Calculated properties

We ran r2SCAN on the Be-vacancy pair (Be$_{Al}$–V$_{Al}$) in Al1 N1 (total spin moment of 1 μB in the +1 charge state and 0 μB in the 0 charge state, with a metastable structure in the +1 charge state) (remark: the same atoms are lower as another defect; may be a broken-symmetry spin state; the spin is unsure; the carrier changes its orbital on the way; from an extrapolated curve; such barriers missed their lab check, and real ones can be far lower) and found that its classical barrier for hole capture at charge state 0 (configuration-coordinate diagram) is 0.18 eV and its Marcus activation energy for hole capture by the defect in charge state 0 is 0.15 eV.
When an Os dopant on a Si site (Os$_{Si}$) in β-Si$_3$N$_4$ (N↑ − N↓ equivalent to 1 μB at q = -5 and 0 μB at q = -6) is calculated with HISS (remark: an unsure charge correction; such barriers missed their lab check, and real ones can be far lower), the classical activation energy for electron capture at charge -5, from the CC diagram is 0.01 eV and the Marcus barrier for conduction-band electron capture by the -5 charge state is 0.01 eV.
We ran r2SCAN on the C interstitial (C$_{i}$) in monoclinic HfO$_2$ [P2$_1$/c] (total spin moment of 0 μB in the +4 charge state and 1 μB in the +3 charge state, with a metastable structure in the +3 charge state) (remark: one charge is never the lowest (negative U); from an extrapolated curve; such barriers missed their lab check, and real ones can be far lower) and found that its classical activation energy for electron capture at charge +4, from the CC diagram is 0.00 eV and its Marcus barrier for conduction-band electron capture by the +4 charge state is 0.00 eV.
We ran HSE06 on an Ir dopant on an Al site (Ir$_{Al}$) in α-Al$_2$O$_3$ [R$\bar{3}$c] (N↑ − N↓ equivalent to 3 μB at q = +3 and 2 μB at q = +2) (remark: such barriers missed their lab check, and real ones can be far lower) and found that its classical barrier for hole capture at charge state +2 (configuration-coordinate diagram) is 0.13 eV and its Marcus activation energy for hole capture by the defect in charge state +2 is 0.13 eV.
We ran DD-r2SCAN on a Be dopant on an In site (Be$_{In}$) in c-In$_2$O$_3$ (at the In site with 6 O neighbors (average distance 2.19 Å), spin moment 1 μB in the 0 charge state and 0 μB in the -1 charge state) (remark: the same atoms are lower as another defect; the host also self-traps holes; from an extrapolated curve; such barriers missed their lab check, and real ones can be far lower) and found that its classical barrier for hole capture at charge state -1 (configuration-coordinate diagram) is 0.11 eV.
We ran DD-r2SCAN on Sb on Si's site next to a vacancy of Ge in zinc-blende SiGe [F-43m] (an ordered alloy, net spin 1 μB at charge 0 and 0 μB at charge -1) (remark: the same atoms are lower as another defect; may be a broken-symmetry spin state; it has rearranged away from the named sites; a lower electronic state was found; the carrier changes its orbital on the way; a real capture probably passes through an excited state; one vibration describes it poorly; from an extrapolated curve; such barriers missed their lab check, and real ones can be far lower) and found that its classical activation energy for electron capture at charge 0, from the CC diagram is 0.04 eV.
We ran HSE06 on Pt on Ga's site in wurtzite GaN [P63mc] (net spin 2 μB at charge +1 and 3 μB at charge 0) (remark: from an extrapolated curve; such barriers missed their lab check, and real ones can be far lower) and found that its classical barrier for hole capture at charge state 0 (configuration-coordinate diagram) is 0.12 eV.
When Ni on Si's site in 3C-SiC [F-43m] (net spin 0 μB at charge +2 and 1 μB at charge +1) is calculated with r2SCAN (remark: such barriers missed their lab check, and real ones can be far lower), the classical barrier for hole capture at charge state +1 (configuration-coordinate diagram) is 0.05 eV and the Marcus activation energy for hole capture by the defect in charge state +1 is 0.05 eV.
When a Se-vacancy complex (Se$_{Si}$–V$_{Si}$) in Si (N↑ − N↓ equivalent to 1 μB at q = +1 and 2 μB at q = 0) is calculated with HISS (remark: the spin is unsure; the carrier changes its orbital on the way; from an extrapolated curve; such barriers missed their lab check, and real ones can be far lower), the classical activation energy for electron capture at charge +1, from the CC diagram is 0.24 eV and the classical barrier for hole capture at charge state 0 (configuration-coordinate diagram) is 0.27 eV.
We ran HSE06 on the Mg-vacancy pair (Mg$_{Zn}$–V$_{O}$) in Ga1 In1 O4 Zn1 [P2/m] (with an ordered cation distribution, O site with local environment 3 In + 1 Zn, mean neighbour distance 2.12 Å, net spin moment 1 μB when the charge is +1 and 0 μB when it is 0, in a metastable geometry when it is 0) (remark: one charge is never the lowest (negative U); the pair isn't bound at some charges; such barriers missed their lab check, and real ones can be far lower) and found that its classical activation energy for electron capture at charge +1, from the CC diagram is 0.04 eV, its Marcus barrier for conduction-band electron capture by the +1 charge state is 0.05 eV, its classical barrier for hole capture at charge state 0 (configuration-coordinate diagram) is 0.69 eV and its Marcus activation energy for hole capture by the defect in charge state 0 is 0.81 eV.
We ran HISS on an O vacancy (V$_{O}$) in sinoite (Si$_2$N$_2$O) (N↑ − N↓ equivalent to 0 μB at q = +2 and 1 μB at q = +1) (remark: one charge is never the lowest (negative U); from an extrapolated curve; such barriers missed their lab check, and real ones can be far lower) and found that its classical activation energy for electron capture at charge +2, from the CC diagram is 0.91 eV.
We ran HISS on a vacancy of Si in α-quartz SiO2 [P3221] (net spin 1 μB at charge -3 and 0 μB at charge -4, in a metastable form at charge -4) (remark: an unsure charge correction; one vibration describes it poorly; the carrier changes its orbital on the way; such barriers missed their lab check, and real ones can be far lower) and found that its classical activation energy for electron capture at charge -3, from the CC diagram is 0.39 eV.